Simulation summary

InAlP₂(001) covered by Lu₃Si₅ by r2SCAN with HSE06 band edges (remark: this method failed a lab check: a barrier's change between two contacts on one III–V crystal; this method failed a lab check: a barrier's change between two nitrides or other such compounds on Si or Ge) => electron barrier 0.85 eV, hole barrier 1.39 eV
AlN(0001̄) covered by VRh₃ by r2SCAN with HSE06 band edges (remark: this method failed its lab check) => electron barrier 2.57 eV, hole barrier 3.04 eV
GaN(0001) covered by Ni₃Si by r2SCAN with HSE06 band edges (remark: this method failed its lab check) => electron barrier 1.39 eV, hole barrier 1.77 eV
Ga₂AsSb(001) covered by Sc by r2SCAN with HSE06 band edges (remark: this method failed a lab check: a barrier's change between two contacts on one III–V crystal; this method failed a lab check: a barrier's change between two nitrides or other such compounds on Si or Ge) => electron barrier -0.17 eV, hole barrier 0.58 eV
Be(0001) on BP(110) (zinc blende structure) by r2SCAN+rVV10 with HSE06 band edges => electron barrier 0.97 eV
cubic ScPt₃(111)/rhombohedral YOF(0001) by r2SCAN+rVV10 with HSE06 band edges (remark: this method failed a lab check: a barrier's change between two metals on one substrate) => electron barrier 2.85 eV, hole barrier 3.81 eV
NbAu2 on Si(001) by r2SCAN with HSE06 band edges (remark: this method failed its lab check) => electron barrier 0.49 eV, hole barrier 0.62 eV
amorphous Hf2In2O7 on GaN by r2SCAN with hybrid band edges (remark: a learned potential made the glass; this method failed a lab check: barrier for electrons) => electron barrier -0.041 eV
SiGe(110) covered by Ti₂Pd₃ by r2SCAN with HSE06 band edges (remark: this method failed its lab check) => electron barrier 0.69 eV, hole barrier 0.34 eV
GaP(001) covered by Zr₅Si₃ by r2SCAN with HSE06 band edges (remark: this method failed a lab check: a barrier's change between two contacts on one III–V crystal; this method failed a lab check: a barrier's change between two nitrides or other such compounds on Si or Ge) => electron barrier 1.12 eV, hole barrier 1.12 eV
Si(110) covered by ZrSi₂, with interfacial O by r2SCAN with HSE06 band edges (remark: this method failed its lab check) => electron barrier 0.44 eV, hole barrier 0.68 eV
Pb(001)/BAs(110) stack by r2SCAN+rVV10 with HSE06 band edges => electron barrier 1.56 eV
6H-SiC(0001̄) covered by VZn₃ by r2SCAN with HSE06 band edges (remark: this method failed its lab check) => electron barrier 1.30 eV, hole barrier 1.61 eV
GaN(101̄0) covered by Er by r2SCAN with HSE06 band edges (remark: this method failed its lab check; 4f levels left out) => electron barrier 0.66 eV, hole barrier 2.49 eV
P42/mnm MoO2(100) on Pnma CaZrO3(001) by r2SCAN+rVV10 with HSE06 band edges (remark: this method failed a lab check: a barrier's change between two metals on one substrate) => electron barrier 2.59 eV, hole barrier 3.04 eV
GaSb(001) covered by RhSn₂ by r2SCAN with HSE06 band edges (remark: this method failed its lab check) => electron barrier 0.36 eV, hole barrier 0.18 eV
InGaAs₂(001) covered by MoNi₃ by r2SCAN with HSE06 band edges (remark: this method failed its lab check) => electron barrier 0.08 eV, hole barrier 0.44 eV
Si(111) covered by Ta₅B₆ by r2SCAN with HSE06 band edges (remark: this method failed its lab check) => electron barrier 0.57 eV, hole barrier 0.55 eV
Mg2Cu on 4H-SiC(000-1) by r2SCAN with HSE06 band edges (remark: this method failed its lab check) => electron barrier 1.92 eV, hole barrier 1.22 eV
CdS(0001) covered by PdGa₅ by r2SCAN with HSE06 band edges (remark: this method failed its lab check) => electron barrier 0.30 eV, hole barrier 1.87 eV
cubic TmAu(110)/orthorhombic Sr₃GeO(100) by r2SCAN+rVV10 with HSE06 band edges (remark: this method failed a lab check: a barrier's change between two metals on one substrate; 4f levels left out) => electron barrier 0.72 eV, hole barrier -0.07 eV
Ta(110)/La₂O₃(0001) stack by r2SCAN+rVV10 with HSE06 band edges => electron barrier 1.09 eV
O-terminated diamond(110) covered by PdSn₃ by r2SCAN with HSE06 band edges (remark: this method failed its lab check) => electron barrier 3.85 eV, hole barrier 1.45 eV
Ga₀.₉Y₀.₁O₀.₉₁N₀.₃₉–single-layer WSe₂ interface by r2SCAN with hybrid band edges (remark: a learned potential made the glass; this method failed its lab check) => electron barrier -0.266 eV, hole barrier 2.03 eV
cubic LaPd₃(100)/hexagonal MnTe(101̄0) by r2SCAN+rVV10 with HSE06 band edges (remark: this method failed a lab check: a barrier's change between two metals on one substrate) => electron barrier 0.91 eV, hole barrier 0.16 eV
cubic V₃Si(100)/rhombohedral MgCN₂(011̄2) by r2SCAN+rVV10 with HSE06 band edges (remark: this method failed a lab check: a barrier's change between two metals on one substrate) => electron barrier 1.71 eV, hole barrier 3.32 eV
β-WP₂(010)/tetragonal MgSiAs₂(100) by r2SCAN+rVV10 with HSE06 band edges (remark: this method failed a lab check: a barrier's change between two metals on one substrate) => electron barrier 0.98 eV, hole barrier 0.78 eV
Cu(111)/Sn-ended SrSnO₃(010) stack by r2SCAN+rVV10 with HSE06 band edges => electron barrier 1.07 eV
amorphous Sc0.9Mg0.1O1.24N0.14 on GaP by r2SCAN with hybrid band edges (remark: a learned potential made the glass; this method failed its lab check) => electron barrier 1.197 eV, hole barrier 1.375 eV
InP(110) covered by TaPd₂ by r2SCAN with HSE06 band edges (remark: this method failed its lab check) => electron barrier 0.25 eV, hole barrier 1.08 eV
Al(111)/ZnGa₂O₄(001) stack by r2SCAN+rVV10 with HSE06 band edges => electron barrier 0.46 eV
CdS(0001) covered by CoSi by r2SCAN with HSE06 band edges (remark: this method failed a lab check: a barrier's change between two contacts on one III–V crystal; this method failed a lab check: a barrier's change between two nitrides or other such compounds on Si or Ge) => electron barrier 0.19 eV, hole barrier 1.97 eV